boron arsenide (space group Fmm2, No. 42), 2D sheet, 1-layer by rVV10 => cleavage energy 0.31 J/m²